Ba2Ag3Se2S2 in I4/mmm, (100) surface, 9.5 Å film | SevenNet-l3i5 (machine-learned potential) | specific surface energy 0.3 J m⁻²
InSnBi in P3m1, (11-20) surface, 6.8 Å film | DFT-PBEsol | specific surface energy 0.4 J m⁻²
NiTaO4 in I41md, (110) surface, 11.6 Å film | SOGGA (remark: doubtful: it includes the strain energy of another functional's geometry) | specific surface energy 1.0 J m⁻²
GeSi3C3Sn(010) surface in Amm2, 10.3 Å slab | r²SCAN+SOC | specific surface energy 1.6 J m⁻²
W4AlSe8(001) surface in F-43m, 10.1 Å slab | DFT-PBEsol | specific surface energy 0.4 J m⁻²
Ti2RuNi2Al5(101) surface in P4/mmm, 5.7 Å slab | HISS (remark: doubtful: it includes the strain energy of another functional's geometry) | specific surface energy 2.5 J m⁻²
BaNiGe in Pnma, (100) surface, 5.9 Å film | optB88-vdW (remark: doubtful: it includes the strain energy of another functional's geometry) | specific surface energy 0.7 J m⁻²
TiPt7 in I4/mmm, (100) surface, 3.9 Å film | DFT-HSE06 (remark: doubtful: it includes the strain energy of another functional's geometry) | specific surface energy 2.2 J m⁻²
MoNiCu2(110) surface in P4mm, 9.1 Å slab | DFT-HSE06 (remark: doubtful: it includes the strain energy of another functional's geometry) | specific surface energy 2.1 J m⁻²
CsAsF4(100) surface in C2, 15.2 Å slab | DFT-r2SCAN | specific surface energy 0.1 J m⁻²
Mg3ZrCu4(10-10) surface in R-3m, 6.4 Å slab | DFT-r2SCAN | specific surface energy 1.5 J m⁻²
Lu4Hf3O12 in P-1, (110) surface, 7.8 Å film | DFT-PBEsol | specific surface energy 1.3 J m⁻²
NaAg2AsO4(100) surface in I-42m, 4.9 Å slab | HISS (remark: doubtful: it includes the strain energy of another functional's geometry) | specific surface energy 0.6 J m⁻²
NiCu3(001) surface in Pmmn, 4.3 Å slab | DFT (LDA) (remark: doubtful: it includes the strain energy of another functional's geometry) | specific surface energy 2.0 J m⁻²
Co4Ni3(110) surface in Immm, 4.0 Å slab | DFT-r2SCAN | specific surface energy 2.2 J m⁻²
IrCuB in Fdd2, (100) surface, 8.6 Å film | DFT-HSE06 (remark: doubtful: it includes the strain energy of another functional's geometry) | specific surface energy 2.2 J m⁻²